* URh2Na3S6 (C2/m, #12): r2SCAN density of states at the Fermi level with spin-orbit coupling 0.08 per eV per atom
* Ba3AgFe2O9 (P-3m1): HSE06 maximum magnitude of the atomic-sphere moment μ(Fe) 3.44 μB, maximum magnitude of the atomic-sphere moment μ(O) 0.14 μB
* thortveitite-type cadmium pyroarsenate (C2/m, #12): r2SCAN modulus of rigidity 35.7 GPa, Young's modulus (Y) 96.2 GPa, negative ratio of transverse to axial strain 0.35, crystal density 5.34 g/cc, K 102 GPa, universal elastic anisotropy index 0.90
* Ba12As5N2 (C2/m, #12): r2SCAN+rVV10 barium 5p occupation number per atom 6.0, VBM-referenced center of mass of the occupied Ba 5p partial DOS -14.14 eV, arsenic 4s occupation number per atom 1.8, VBM-referenced center of mass of the occupied As 4s partial DOS -9.85 eV, arsenic 4p occupation number per atom 4.8, VBM-referenced center of mass of the occupied As 4p partial DOS -1.91 eV
* TaInBa2S6 (P21/c, #14): r2SCAN+rVV10 shifted to the HSE06 gap calculated absorption onset energy minus bandgap 0.24 eV, threshold energy for direct absorption of 10 per micrometer 2.32 eV, direct absorption coefficient at 589 nm 4.0 per μm, ideal solar cell efficiency for a 0.5 μm thick absorber with direct absorption only 21.2 %
* BiZrHfAs (P-6m2, #187): r2SCAN average QTAIM charge of Hf 1.57 e, average QTAIM charge of Zr 1.50 e, average QTAIM charge of Bi -1.23 e, average QTAIM charge of As -1.85 e
* cesium monosilicide (P-43n, #218): r2SCAN cesium 5p occupation number per atom 5.9, VBM-referenced center of mass of the occupied Cs 5p partial DOS -9.57 eV, silicon 3p occupation number per atom 3.1, VBM-referenced center of mass of the occupied Si 3p partial DOS -1.49 eV
* Cs2AgSnCl6 (I4/mmm): r2SCAN+rVV10 interband ε2 at 3 eV 1.4, interband ε2 at 5 eV 2.6
* Y2MnO8As (I-4m2, #119): r2SCAN+U effective hole mass parallel to the ab plane 14 m_0, hole effective mass along [001] 20 m_0
* Cu3SbF12 (Im-3m, #229): r2SCAN EFG tensor eigenvalue Vzz for Cu -13.4 ×10²¹ V/m², electric field gradient asymmetry η at the copper nucleus 0.00, magnitude of the Cu quadrupole coupling constant 71.5 MHz, highest ν_NQR(Cu) 35.8 MHz, EFG tensor eigenvalue Vzz for Sb 0.00 ×10²¹ V/m²
* Ba2RhAuGa (P4/nmm): r2SCAN real part of the relative permittivity at 633 nm -5.7, ε″(633 nm) 11
* CeLiF4 (I41/a, #88): HSE06 calculated min. direct gap 4.75 eV